Simulation summary

- Sr4PSe2 [Cmcm], As_P, sublattice concentration 1/6: hybrid DFT (HSE06) density of states within about 0.4 eV of the Fermi energy 0.372 states/eV per atom
- Ca2Ir2O7 [I4_1/amd]: DFT (r2SCAN) density of states within about 0.4 eV of the Fermi energy 0.649 states/eV per atom
- Np2SO [P4/mmm]: hybrid DFT (HSE06) (remark: doubtful: it includes the strain energy of another functional's geometry) mixing enthalpy with respect to Fm-3m NpS and Fm-3m NpO 137.3 meV atom⁻¹
- ThCl4 [I41/a], (100) surface, 9.7 Å film: hybrid DFT (HSE06) E_vac − E_CBM 3.6 eV
- HgSbTeI [Cm], Al substituting for Hg, 1 in 6: PET-OMAD-S (machine-learned potential) substitution energy -0.1 eV
- SrY4Rh5 [P4/mmm], (110) surface, 9.6 Å film: MACE-MPA-0 (machine-learned potential) E_surf 1.0 J/m²
- La8GeP3Te4 [R-3m], S substituting for Te (site 1 of 2), 1 in 8: DFT (r2SCAN) substitution energy -0.8 eV
- NiCuAl2 [Fm-3m], (110) surface, 4.1 Å film: DFT (r2SCAN) ⟨dNN⟩ 2.475 Å, height difference between the highest and lowest nuclei in the film 2.105 Å, minimum interatomic distance 2.459 Å
- NbPtS3Se [Pm]: GFN1-xTB (tight binding) (remark: doubtful: it relaxed to a cell whose proportions differ from the given one's by over 8%) calculated band gap Eg 0.0 eV
- Sr2GeN2 [Cmce]: DFT (r2SCAN) calculated band gap Eg 0.0 eV
- CdAl2S3Se [P1], V_Cd^×, 35-atom supercell: hybrid DFT (HSE06) average outward displacement of the defect's nearest neighbors -0.351 Å, largest atomic shift in the host crystal 1.018 Å
- DyAgTe2 [P-42_1m], (100) slab, 3.5 Å thick film: DFT-PBEsol density of states within about 0.2 eV of the Fermi energy 1.763 states/eV per atom, spin polarization P close to the Fermi level -77.08 %, largest local magnetic moment (spin contribution) 4.570 Bohr magnetons